Ni2AuIn (space group Pm-3m) was studied in PBEsol+DMFT, where its largest persistent d-electron local moment in the paramagnet equals 0.097 μ_B, its maximum equal-time d-shell moment equals 0.966 μ_B and its quasiparticle mass renormalisation equals 1.513.